First-principles data

crystal  symmetry  case  theory  remark  vertical emission energy if radiative (hole capture at charge -4) [eV]
monoclinic HfO2  P21/c  Ru on Hf's site, net spin 1 μB at charge -3 and 0 μB at charge -4, in a metastable form at charge -3  r2SCAN  one charge is never the lowest (negative U); the host also self-traps holes; such energies were too low in their lab check  2.32